{"formula": "trigonal AgCuBr₂", "sg": "P3m1, trigonal", "xc": "DFT (PBEsol)", "electron effective mass m* [mₑ]": 0.12}
{"formula": "orthorhombic AlBN₂", "sg": "Pmm2, orthorhombic", "case": "under 1 GPa pressure", "xc": "rev-vdW-DF2", "electron effective mass m* [mₑ]": 0.46}